We ran r2SCAN meta-GGA on InHfPd$_2$ in Fm$\bar{3}$m, #225 and found that its phonon energy below which half of the resistivity at 77 K lies is 6.1 meV.

When Pd$_5$Y$_3$ in Cmcm, #63 is calculated with r2SCAN meta-GGA, the phonon energy below which half of the resistivity at 77 K lies is 8.6 meV.